Simulation summary

Na₂B₃O in I4/mmm, #139 by r²SCAN+rVV10 => V/N 10.0 Å^3/atom
BaMnIrO₆ in P3̄1c, #163 by r²SCAN+U => density 6.13 g cm⁻³, signed distance to the hull of all other phases (positive above) -24 meV per atom